| formula | symmetry | system | theory | remark | harmonic mean of the directional hole effective masses [m0] |
|---|---|---|---|---|---|
| tetragonal BaAg$_2$GeS$_4$ | I$\bar{4}$2m, #121 | +3% biaxial strain in the (001) plane | GGA-PBEsol | doubtful: the gap is so narrow that the bands may be inverted | 0.460 |